DFT results

Q: What does HSE06 give for the (110) facet of Pb3S2I2 in C2/m (12.3 Å thick film)?
A: The average nearest-neighbor distance is 2.829 Å, the separation of the film's two opposite outermost atomic planes is 10.68 Å and the minimum interatomic distance is 2.606 Å.

Task: estimate the SG4 result for a 2D form of RuSe2 (ruthenium diselenide) in C2/m (N = 2 layers).
Answer: calculated Eg 0.34 eV
Experimentally, bulk RuSe2 (Pa-3) has a band gap of 0.9 eV.